First-principles data

A neutral N vacancy defect in YbMg2N2 (space group P-3m1) was studied in DFT (r2SCAN), where its change of the net moment by a vacancy equals 0.58 μB.

Within DFT (r2SCAN), TlB$_3$O$_5$ (space group P2$_1$2$_1$2$_1$) is found to have a density of 4.76 g/cm³, an energy above competing phases of -6 meV/atom and a cohesive energy of 6.21 eV/atom.

Within DFT (r2SCAN), the Al$_2$PtLi(111) surface (space group Fm-3m) is found to have a surface energy of 1.3 J/m².

Within r2SCAN+U, FeLiSb$_2$O$_7$ (space group C222$_1$) is found to have a net magnetic moment of 0.0 μB per atom.

TlPtSb (space group F-43m) was studied in r2SCAN+rVV10, where its density equals 12.28 g/cm³, its energy above competing phases equals 173 meV/atom, its cohesive energy equals 3.92 eV/atom and its states at Fermi level equals 0.36 per eV per atom.

AlPd$_4$Sr (space group P4/mmm) was studied in DFT (r2SCAN), where its shear modulus equals 43 GPa and its Young's modulus equals 113 GPa.

HfLa$_4$N$_5$ (space group R-3m) was studied in DFT (r2SCAN), where its density equals 7.95 g/cm³, its energy above competing phases equals 75 meV/atom, its cohesive energy equals 6.16 eV/atom and its states at Fermi level equals 0.19 per eV per atom.

Within DFT (r2SCAN), Ir$_2$CaSi$_2$ (space group I4/mmm) is found to have a bulk modulus of 152 GPa.